DFT results

When CdZn$_5$Se$_2$Te$_4$ [P3m1] is calculated with MVS, the hole mass (harmonic mean over directions) is 0.462 m_e.